GaSb, (110) surface slab, about 9 Å thick, with As for the outermost Sb | GGA-PBEsol | EA: 4.2 eV
rhombohedral Lu2S3 (space group R-3c), (0001)-oriented surface, 6.0 Å film | AM05 | EA: 2.4 eV
trigonal SnGeSi (space group P3m1), (11-20)-oriented surface, 4.2 Å film, hydrogen-capped | r²SCAN+rVV10 | EA: 2.9 eV
Ba2YTaO6 (space group Fm-3m), (110) surface, 6.0 Å film | PBE0@PBE | EA: 2.2 eV